crystal & system & method & remark & quadrupole coupling C_Q of ¹⁷O [MHz] & field-gradient asymmetry η \\
\hline
amorphous InGaZnO$_{4}$ cooled from the melt at 3 K/ps & O atom (bonded to 3 In and 1 Zn; 3.05 Å from the defect) at an O vacancy (charge 0; the missing O was bonded to 1 In, 1 Ga and 2 Zn; nearest metals Ga at 1.5 Å, Zn at 1.5 Å, In at 2.2 Å, Zn at 2.5 Å and Zn at 3.6 Å) & r2SCAN & such values missed their lab check; a learned potential made the glass; the sign means little, as η is near 1 & -1.51 & 0.90 \\